Calculated properties

second transition state for Sc–N bond cleavage in Sc(OH)2(H2O)-NHSc(OH)2(H2O) (ScN cluster model) by HCl in aqueous solution, 3 further explicit waters, etchant at 1 mol/L, its parts already together, a path on which the metal first binds the new group; at this point: Sc-N breaks and H transfer
functional: ωB97M-V/SMD//B3LYP-D4
Sc-N Wiberg bond order (bond to the leaving group): 0.12
intrinsic atomic orbital charge on the central Sc: 1.27 e
intrinsic atomic orbital charge on the leaving N: -1.02 e

Sc(OH)2(H2O)-NHSc(OH)2(H2O) in an aqueous medium, before any attack on the bond shown by the dash, its lowest tautomer has a proton moved
functional: ωB97M-V/SMD//B3LYP-D4
Sc-N Wiberg bond order (bond to the leaving group): 0.46
intrinsic atomic orbital charge on the central Sc: 1.43 e
intrinsic atomic orbital charge on the leaving N: -1.04 e
HOMO energy: -10.562 eV
LUMO energy (may be a diffuse state): 0.489 eV

second transition state in the aqueous cleavage of the Sc-N bond of Sc(OH)2(H2O)-NHSc(OH)2(H2O) (a cluster model of ScN) by H2O2 (keeping its O-O bond), 3 further explicit waters, etchant at 1 mol/L, a path on which the metal first binds the new group; at this point: H transfer
functional: ωB97M-V/SMD//B3LYP-D4
Sc-N Wiberg bond order (bond to the leaving group): 0.45
intrinsic atomic orbital charge on the central Sc: 1.36 e
intrinsic atomic orbital charge on the leaving N: -1.01 e

the intermediate in the aqueous cleavage of the Sc-N bond of Sc(OH)2(H2O)-NHSc(OH)2(H2O) (a cluster model of ScN) by F⁻, 3 further explicit waters, etchant at 1 mol/L, a path on which the metal first binds the new group; at this point: with the bond whole and a new group other than water on the metal
functional: ωB97M-V/SMD//B3LYP-D4
Sc-N Wiberg bond order (bond to the leaving group): 0.37
intrinsic atomic orbital charge on the central Sc: 1.34 e
intrinsic atomic orbital charge on the leaving N: -1.04 e
Sc-F Wiberg bond order (new bond): 0.57